MACE-MPA-0 (machine-learned potential) run on monoclinic ZrGeSiO6 (P2) finished: volume = 18.7 Å³/atom